r2SCAN meta-GGA run on cobalt tantalum selenide Co3Ta2Se8 (Pbam, No. 55) finished: occupation n_3d per Co atom = 7.7, band center ε_3d − EF of occupied Co states = -1.93 eV, occupation n_5d per Ta atom = 3.9, occupation n_4p per Se atom = 4.4, band center ε_4p − EF of occupied Se states = -3.23 eV
r2SCAN meta-GGA run on platinum iron germanide Pt2FeGe (Fmmm, No. 69) finished: occupation n_4p per Ge atom = 2.9, band center ε_4p − EF of occupied Ge states = -5.26 eV